AlH(CH3) adsorbed on Al/Sc-terminated Al3Sc(111) precovered with 3.0 (Cp) per nm² (2.03 nm² cell) was studied in rev-vdW-DF2 (remark: this method missed its lab check on clean surfaces; the surface itself rearranges; an adsorbed state may be short-lived; may include a further rebuilding of the surface; the clean surface's cell may differ in width), where its ΔE_ads relative to the clean surface (positive = weaker adsorption) equals 0.13 eV. Within rev-vdW-DF2, CH₂OH(ads) on Ru(0001) with an initial acetylacetonate coverage of 2.5 per nm² (1.59 nm² cell, acac: acetylacetonate) (remark: this method missed its lab check on clean surfaces; the clean surface's cell may differ in width) is found to have a ΔE_ads relative to the clean surface (positive = weaker adsorption) of 0.10 eV.